Computed values

According to r2SCAN with HSE06 band edges, the point defect As_Si in Ba₂Si₃O₈ in P2₁/c (4e site at (0.15, 0.18, 0.39), most favorable growth conditions for the defect) has an E_form (E_F at midgap) of 1.06 eV.